[r²SCAN] intermetallic MnRuCoGa (space group F-43m), (110)-oriented surface, 6.1 Å thick film: density of states within about 0.2 eV of the Fermi level = 0.616 states/eV per atom, spin polarisation near the Fermi level = 13.13 %, largest spin moment on one atom = 3.805 μB
[r²SCAN+D3(BJ)] Bi3Sb3S4Te5 (space group P1), sheet, 2 layers: cleavage energy = 0.34 J/m²
[LDA] Si2GeO6 (space group Cm) (remark: doubtful: it includes the strain energy of another functional's geometry): energy of mixing from GeO2 and SiO2 in the C2/m structure = 22.73 meV/atom
[r²SCAN] copper(II) molybdate-III (space group P-1), (010)-oriented surface, 4.8 Å thick film (remark: not the ground state): ionization energy = 7.31 eV
[rVV10] MnS5F (space group P1): density of states within about 0.2 eV of the Fermi level = 0.315 states/eV per atom, spin polarisation near the Fermi level = 17.74 %, shear modulus (Hill average) = 9.21 GPa, Young's modulus (Hill average) = 25.14 GPa, largest spin moment on one atom = 3.435 μB, Poisson's ratio (Hill average) = 0.365
[GGA-PBEsol] intermetallic UAuCu4 (space group F-43m), neutral Au antisite on the U site, cell size N_atoms = 24 (remark: not the ground state): mean outward shift of the defect site's first shell of neighbours = -0.029 Å, largest shift of a host atom = 0.052 Å
[GGA-PBEsol] Pd5Te (space group Cmmm): volume = 15.6 Å³ per atom
[r²SCAN+rVV10+SOC] intermetallic BaCd2 (space group Imma), (110)-oriented surface, 11.0 Å thick film: density of states within about 0.2 eV of the Fermi level = 0.752 states/eV per atom
[HSE] Ga4Al2PSb5 (space group R3): calculated band gap = 0.64 eV
[HISS+SOC] gold thallium sulfide (AuTlS2) (space group P4/mbm), (100)-oriented surface, 7.4 Å thick film: calculated band gap = 1.48 eV
[HISS] intermetallic La5Pd2Ga (space group Fmmm), neutral Ga interstitial, cell size N_atoms = 32: density of states within about 0.4 eV of the Fermi level = 0.741 states/eV per atom
[HSE] kesterite-type CZTSe: calculated widest gap near the Fermi level = 0.796 eV, calculated gap between filled and empty levels = 0.796 eV; vs observed: band gap 1.0 eV (kesterite, approximate value)
[HSE] strontium calcium lead sulfide (Sr2CaPbS4) (space group P2/m): calculated widest gap near the Fermi level = 3.119 eV, calculated gap between filled and empty levels = 3.119 eV
[LDA] B2 ruthenium aluminide (space group Pm-3m), Ru-site Cd, on 1 of 16 sublattice sites: density of states within about 0.4 eV of the Fermi level = 0.699 states/eV per atom
[GGA-PBEsol] rubidium molybdenum chloride (RbMoCl6) (space group R-3m): volume = 27.2 Å³ per atom
[BEEF-vdW] intermetallic Pt4Cu3 (space group R3), neutral Pt-site vacancy (site 2 of 2), 28-atom cell, Cu-rich growth conditions (remark: doubtful: it includes the strain energy of another functional's geometry): formation energy = 0.65 eV